| Crystal | Symmetry | System | Theory | Remark | Result |
|---|---|---|---|---|---|
| Au5Pd2Zn | I4/mmm, tetragonal | - | optPBE-vdW | - | average DOS within approximately ±0.2 eV of the Fermi level 0.366 states/eV per atom |
| Ta2HfC | P63/mmc | at 15 GPa | PBEsol | - | average DOS within approximately ±0.2 eV of the Fermi level 0.842 states/eV per atom |
| MnCu3Te2Se2 | Cmm2, orthorhombic | - | HSE06 | - | average DOS within approximately ±0.2 eV of the Fermi level 0.403 states/eV per atom; spin polarization around the Fermi energy 55.80 %; largest atomic spin magnetic moment 3.993 μB |
| Cr3Zn | Cmmm, orthorhombic | - | PBEsol | - | average DOS within approximately ±0.2 eV of the Fermi level 0.670 states/eV per atom; mean Fermi velocity ⟨vF⟩ 3.574 10⁵ m/s; G_VRH 85.78 GPa; Young's modulus E in the Hill approximation 227.9 GPa; Voigt-Reuss-Hill Poisson ratio ν_VRH 0.329; polycrystalline longitudinal elastic wave velocity vl 6.533 km s⁻¹ |
| Sc3TiSn2N2 | P3m1, trigonal | +0.8% isotropic strain within the (0001) plane | LDA | - | average DOS within approximately ±0.2 eV of the Fermi level 0.415 states/eV per atom |
| Co2PdFe4 | I4mm, tetragonal | - | HSE06 | - | average DOS within approximately ±0.2 eV of the Fermi level 0.303 states/eV per atom; spin polarization around the Fermi energy -35.98 %; largest atomic spin magnetic moment 3.302 μB |
| WMn4Al | F-43m, cubic | - | HSE03 | - | average DOS within approximately ±0.2 eV of the Fermi level 0.450 states/eV per atom; spin polarization around the Fermi energy -57.76 % |
| W2AlC | P63/mmc | +2.25% shear strain between [11-20] and [0001] | r²SCAN | - | average DOS within approximately ±0.2 eV of the Fermi level 0.608 states/eV per atom; energy difference ΔE with respect to the unstrained lattice 2.970 meV per atom; τ_shear 3.153 GPa |
| TiNb2Cd | P42/mmc | - | HISS | - | average DOS within approximately ±0.2 eV of the Fermi level 0.918 states/eV per atom |
| Ti3SiB | Cmcm, orthorhombic | using the Ti3SiC cell parameters | optPBE-vdW | - | average DOS within approximately ±0.2 eV of the Fermi level 0.722 states/eV per atom |
| ThBi | R-3m | -1% uniaxial strain along [0001] | LDA | - | average DOS within approximately ±0.2 eV of the Fermi level 1.113 states/eV per atom; mean Fermi velocity ⟨vF⟩ 5.168 10⁵ m/s |
| Hg3Be2Se4Te | Imm2, orthorhombic | using the Cd3Be2Se4Te cell parameters | PBEsol | - | average DOS within approximately ±0.2 eV of the Fermi level 0.028 states/eV per atom |
| In7Te | Fm-3m, cubic | +1.5% [110] uniaxial strain | LDA | doubtful: the k-mesh, or the interpolation on it, may be too coarse | average DOS within approximately ±0.2 eV of the Fermi level 0.391 states/eV per atom |
| NbMoWSSe5 | Cm | +3.6% biaxial strain in the (001) plane | HSE06+D3(BJ) | - | average DOS within approximately ±0.2 eV of the Fermi level 0.174 states/eV per atom |
| Cu7In | Fm-3m, cubic | - | r²SCAN | - | average DOS within approximately ±0.2 eV of the Fermi level 0.235 states/eV per atom |
| Pb4HgSe2Te3 | I4mm, tetragonal | - | PBEsol | - | average DOS within approximately ±0.2 eV of the Fermi level 0.304 states/eV per atom |